Calculated properties

1. In-Ga-Zn oxide (amorphous, 2:1:3 metal atomic ratio), Zn atom (neighbours O at 1.91, 1.97, 1.97 and 2.07 Å; nearest metal Zn at 2.78 Å; 2.85 Å from the defect) at interstitial H (charge 0; as H on metal; nearest metals Zn at 1.7 Å, In at 2.0 Å, Zn at 2.8 Å, Zn at 2.9 Å and Zn at 3.0 Å): r2SCAN meta-GGA (remark: a learned potential made the glass; the structure isn't a minimum in HSE06; this form is never the stable one in HSE06) s-orbital spin population in the atom's PAW sphere -0.001 electrons, p component of the local spin magnetization in the PAW sphere -0.001 electrons, local d spin magnetization in the PAW sphere 0.001 electrons
2. indium gallium oxide (amorphous, 3 In per 1 Ga), O atom (neighbours Ga at 1.81 Å (which has 3 O), In at 2.11 Å (5 O), In at 2.15 Å (6 O); 2.98 Å from the defect) at an O vacancy (charge +1; the missing O was bonded to 2 In and 2 Ga; nearest metals Ga at 1.8 Å, Ga at 2.2 Å, In at 2.5 Å, In at 2.6 Å and In at 3.6 Å): HSE06 on r2SCAN geometries (remark: a learned potential made the glass; it may ionize in a larger cell; this form is never the stable one in HSE06) s-orbital spin population in the atom's PAW sphere 0.007 electrons, p component of the local spin magnetization in the PAW sphere 0.040 electrons
3. In-Ga-Zn oxide (amorphous, 1:3:2 metal atomic ratio), O atom (neighbours Ga at 1.81 Å (which has 4 O), Ga at 1.82 Å (3 O), In at 2.20 Å (6 O); 2.49 Å from the defect) at an O vacancy (charge +1; the missing O was bonded to 1 In and 2 Ga; nearest metals Ga at 1.8 Å, Ga at 1.9 Å, In at 2.7 Å, Zn at 3.4 Å and In at 3.5 Å): HSE06 on r2SCAN geometries (remark: a learned potential made the glass; this form is never the stable one in HSE06) s-orbital spin population in the atom's PAW sphere 0.005 electrons, p component of the local spin magnetization in the PAW sphere 0.051 electrons
4. amorphous Ga-Zn oxide (Ga:Zn = 5:1), Ga atom (neighbours O at 1.85, 1.88 and 1.89 Å; nearest metal Zn at 2.91 Å; 1.8 Å from the defect) with the most spin in its sphere at an O vacancy (charge +1; the missing O was bonded to 2 Ga and 2 Zn; nearest metals Ga at 1.8 Å, Zn at 2.0 Å, Zn at 2.2 Å, Ga at 2.3 Å and Ga at 3.2 Å): r2SCAN meta-GGA (remark: a learned potential made the glass; this form is never the stable one in HSE06) s-orbital spin population in the atom's PAW sphere 0.130 electrons, p component of the local spin magnetization in the PAW sphere 0.100 electrons, local d spin magnetization in the PAW sphere 0.005 electrons
5. underdense amorphous InGaZnO₄ of density 4.75 g/cm³, In atom (neighbours O at 2.06, 2.07, 2.18, 2.22 and 2.27 Å; nearest metal Ga at 3.07 Å; 5.11 Å from the defect) at an O vacancy (charge +1; the missing O was bonded to 1 In, 2 Ga and 1 Zn; nearest metals Ga at 1.9 Å, Ga at 2.1 Å, In at 2.3 Å, Zn at 2.5 Å and Ga at 2.9 Å): r2SCAN meta-GGA (remark: a learned potential made the glass; this form is never the stable one in HSE06) s-orbital spin population in the atom's PAW sphere 0.005 electrons, p component of the local spin magnetization in the PAW sphere 0.001 electrons, local d spin magnetization in the PAW sphere 0.001 electrons
6. In-Ga-Zn oxide (amorphous, 1:3:6 metal atomic ratio), In atom (neighbours O at 2.03, 2.18, 2.18, 2.22 and 2.38 Å; nearest metal Zn at 2.97 Å; 2.14 Å from the defect) at an O vacancy (charge +1; the missing O was bonded to 1 In, 1 Ga and 1 Zn; nearest metals Ga at 2.1 Å, In at 2.1 Å, Zn at 2.5 Å, Zn at 3.2 Å and Ga at 3.4 Å): r2SCAN meta-GGA (remark: a learned potential made the glass; this form is never the stable one in HSE06) s-orbital spin population in the atom's PAW sphere 0.018 electrons, p component of the local spin magnetization in the PAW sphere 0.012 electrons, local d spin magnetization in the PAW sphere 0.002 electrons
7. indium gallium oxide (amorphous, 1 In per 5 Ga), In atom (neighbours O at 2.14, 2.16, 2.18, 2.20 and 2.25 Å; nearest metal Ga at 2.96 Å; 2.13 Å from the defect) with the most spin in its sphere at an O vacancy (charge +1; the missing O was bonded to 1 In and 2 Ga; nearest metals Ga at 2.1 Å, In at 2.1 Å, Ga at 2.6 Å, Ga at 2.9 Å and Ga at 3.4 Å): LAK on r2SCAN geometries (remark: a learned potential made the glass; it may ionize in a larger cell; this form is never the stable one in HSE06) s-orbital spin population in the atom's PAW sphere 0.094 electrons, p component of the local spin magnetization in the PAW sphere 0.040 electrons, local d spin magnetization in the PAW sphere 0.003 electrons
8. In-Ga-Zn oxide (amorphous, 1:1:2 metal atomic ratio), Ga atom (neighbours O at 1.81, 1.83 and 1.87 Å; nearest metal Zn at 2.77 Å; 1.87 Å from the defect) with the most spin in its sphere at an O vacancy (charge +1; the missing O was bonded to 1 In, 1 Ga and 2 Zn; nearest metals Ga at 1.9 Å, Zn at 1.9 Å, In at 2.1 Å, Zn at 2.4 Å and In at 3.3 Å): LAK on r2SCAN geometries (remark: a learned potential made the glass; it may ionize in a larger cell; this form is never the stable one in HSE06) s-orbital spin population in the atom's PAW sphere 0.054 electrons, p component of the local spin magnetization in the PAW sphere 0.077 electrons, local d spin magnetization in the PAW sphere 0.012 electrons
9. amorphous In-Ga-Zn oxide (In:Ga:Zn = 1:1:4), O atom (neighbours Ga at 1.94 Å (which has 4 O), Zn at 2.00 Å (4 O), Zn at 2.03 Å (4 O), Zn at 2.09 Å (4 O); 2.73 Å from the defect) at an O vacancy (charge +1; the missing O was bonded to 1 In, 1 Ga and 2 Zn; nearest metals Ga at 1.8 Å, Zn at 2.2 Å, In at 2.5 Å, Zn at 2.6 Å and Zn at 3.2 Å): LAK on r2SCAN geometries (remark: a learned potential made the glass; this form is never the stable one in HSE06) s-orbital spin population in the atom's PAW sphere 0.007 electrons, p component of the local spin magnetization in the PAW sphere 0.065 electrons
10. gallium zinc oxide (amorphous, 1 Ga per 1 Zn), Zn atom (neighbours O at 1.95, 2.00, 2.07 and 2.14 Å; nearest metal Ga at 2.98 Å; 4.01 Å from the defect) at an O vacancy (charge +1; the missing O was bonded to 2 Ga and 1 Zn; nearest metals Ga at 1.5 Å, Ga at 2.0 Å, Zn at 2.1 Å, Ga at 3.3 Å and Ga at 3.4 Å): LAK on r2SCAN geometries (remark: a learned potential made the glass; this form is never the stable one in HSE06) s-orbital spin population in the atom's PAW sphere 0.002 electrons, p component of the local spin magnetization in the PAW sphere 0.002 electrons, local d spin magnetization in the PAW sphere 0.002 electrons
11. amorphous In-Zn oxide (In:Zn = 2:1), O atom (neighbours Zn at 1.97 Å (which has 4 O), In at 2.09 Å (3 O), In at 2.31 Å (6 O), In at 2.40 Å (5 O); 3.37 Å from the defect) at an O vacancy holding one H (charge 0; as H on metal; the missing O was bonded to 3 In; nearest metals In at 1.7 Å, Zn at 2.4 Å, In at 2.5 Å, Zn at 2.5 Å and Zn at 3.2 Å): LAK on r2SCAN geometries (remark: a learned potential made the glass; the structure isn't a minimum in HSE06; it may ionize in a larger cell; this form is never the stable one in HSE06) s-orbital spin population in the atom's PAW sphere 0.003 electrons, p component of the local spin magnetization in the PAW sphere 0.066 electrons
12. gallium zinc oxide (amorphous, 1 Ga per 5 Zn), O atom (neighbours Zn at 1.91 Å (which has 4 O), Zn at 1.97 Å (4 O), Zn at 1.99 Å (4 O), Zn at 2.00 Å (4 O); 2.66 Å from the defect) at interstitial H (charge 0; as H on metal; nearest metals Zn at 1.8 Å, Zn at 1.8 Å, Zn at 2.6 Å, Zn at 2.7 Å and Zn at 3.1 Å): r2SCAN meta-GGA (remark: a learned potential made the glass; the structure isn't a minimum in HSE06; this form is never the stable one in HSE06) s-orbital spin population in the atom's PAW sphere 0.002 electrons, p component of the local spin magnetization in the PAW sphere 0.064 electrons
13. indium gallium oxide (amorphous, 2 In per 1 Ga), In atom (neighbours O at 2.04, 2.07, 2.16, 2.19 and 2.28 Å; nearest metal In at 3.07 Å; 2.52 Å from the defect) at an O vacancy (charge +1; the missing O was bonded to 2 In and 2 Ga; nearest metals Ga at 1.8 Å, In at 2.5 Å, Ga at 2.6 Å, In at 2.8 Å and Ga at 3.4 Å): r2SCAN meta-GGA (remark: a learned potential made the glass; it may ionize in a larger cell; this form is never the stable one in HSE06) s-orbital spin population in the atom's PAW sphere 0.007 electrons, p component of the local spin magnetization in the PAW sphere 0.007 electrons, local d spin magnetization in the PAW sphere 0.006 electrons
14. indium zinc oxide (amorphous, 5 In per 1 Zn), O atom (neighbours Zn at 2.03 Å (which has 4 O), In at 2.10 Å (5 O), In at 2.13 Å (6 O), Zn at 2.19 Å (5 O); H at 2.18 Å; 2.18 Å from the defect) at interstitial H (charge 0; as H on metal; nearest metals Zn at 1.9 Å, Zn at 2.8 Å, Zn at 3.0 Å, In at 3.0 Å and In at 3.1 Å): HSE06 on r2SCAN geometries (remark: a learned potential made the glass; this form is never the stable one in HSE06) s-orbital spin population in the atom's PAW sphere 0.010 electrons, p component of the local spin magnetization in the PAW sphere 0.108 electrons
15. indium gallium oxide (amorphous, 1 In per 1 Ga), In atom (neighbours O at 2.05, 2.05, 2.08 and 2.25 Å; nearest metal Ga at 3.03 Å; 1.97 Å from the defect) with the most spin in its sphere at an O vacancy (charge +1; the missing O was bonded to 3 In; nearest metals In at 2.0 Å, In at 2.0 Å, In at 2.4 Å, Ga at 3.2 Å and In at 3.5 Å): LAK on r2SCAN geometries (remark: a learned potential made the glass; this form is never the stable one in HSE06) s-orbital spin population in the atom's PAW sphere 0.068 electrons, p component of the local spin magnetization in the PAW sphere 0.057 electrons, local d spin magnetization in the PAW sphere 0.010 electrons
16. amorphous In-Ga-Zn oxide (In:Ga:Zn = 1:2:1), H atom (neighbours Zn at 1.70 Å (which has 4 O); nearest O at 2.33 and 2.47 Å) with the most spin in its sphere at interstitial H (charge 0; as H on metal; nearest metals Zn at 1.7 Å, Ga at 2.5 Å, Ga at 2.8 Å, Ga at 2.9 Å and In at 2.9 Å): HSE06 on r2SCAN geometries (remark: a learned potential made the glass; this form is never the stable one in HSE06) s-orbital spin population in the atom's PAW sphere 0.285 electrons